Calculated properties

With LDA, we obtain for the titanium platinum lead silicide Ti2Pt2PbSi [R3m] (remark: doubtful: it includes the strain energy of another functional's geometry) a formation energy from the elements of -0.73 eV per atom.
Calculations on CaAgTeI [R-3m] with LDA yield a lowest zone-center optical phonon frequency (negative if imaginary) of 22.90 1/cm.